Q: What does RPBE give for P at the Σ13 symmetric tilt grain boundary of bcc Mo with boundary plane (431) and tilt axis [-111] (one solute atom per 1.01 nm²) (remark: only its sign in r2SCAN was checked against measurements)?
A: The Δ(2γ_int) per solute atom in the Rice-Wang model, solute at its most stable site on either fracture surface (negative = embrittling) is -1.19 eV.

Task: estimate the DFT (PBEsol) result for Ag at the fcc Cu Σ7(111) twist grain boundary (one solute atom per 1.16 nm²) (remark: only its sign in r2SCAN was checked against measurements).
Answer: Δ(2γ_int) per solute atom in the Rice-Wang model, solute at its most stable site on either fracture surface (negative = embrittling) -0.39 eV